Simulation summary

Calculations on BaPt3 (No. 166) (under uniaxial strain of -4.5% in the [11-20] direction, other dimensions fixed) with DFT-HSE06 yield an electronic density of states near the Fermi level (within about 0.2 eV) of 0.351 states/eV per atom, a Fermi velocity averaged over the Fermi surface of 7.338 10⁵ m/s, an E_strained − E_unstrained of 47.94 meV per atom and a uniaxial tensile stress (negative in compression) of -13.92 GPa.
With DFT-HSE06, we obtain for Ga3AlBP5 (No. 160) (-0.75% uniaxial deformation along [11-20]) a calculated bandgap of 1.53 eV.
Calculations on Y2ZnSb4 (No. 115) with DFT-PBEsol yield a mean atomic volume of 25.3 A^3/atom.
Calculations on Cs2Mg2SbBi (No. 99) with r²SCAN+rVV10 yield a hole effective mass mh* harmonically averaged over directions of 0.483 mₑ.